First-principles data

Calculations on the (101) surface plane of potassium sodium vanadium oxide KNa2VO4 (I-42m) with r2SCAN meta-GGA yield an ionization potential of 4.9 eV. With r2SCAN meta-GGA, we obtain for the (0001) surface plane of Zr2GeAsS4 (P-3m1) an ionization potential of 5.6 eV. Calculations on the (001) surface plane of orthorhombic palladium disulfide with r2SCAN meta-GGA yield an ionization potential of 5.2 eV. Calculations on the (110) surface plane of silver scandium vanadium oxide Ag3Sc2V3O12 (Ia-3d) with r2SCAN meta-GGA yield an ionization potential of 5.6 eV. Calculations on the (001) surface plane of K2TlIn9Ga6O24 (C2/m) with r2SCAN meta-GGA yield an ionization potential of 3.2 eV. Calculations on the (110) surface plane of pyrochlore cadmium pyroantimonate with r2SCAN meta-GGA yield an ionization potential of 6.2 eV. Calculations on the (0001) surface plane of AlSiS (R-3m) with r2SCAN meta-GGA yield an ionization potential of 4.8 eV. Calculations on the (041) surface plane of calcium rhenium boride CaReB4 (Pbam) with r2SCAN meta-GGA yield an ionization potential of 4.2 eV.